We ran PBEsol on PtCo (space group Pnma, No. 62) and found that its bulk modulus is 252 GPa.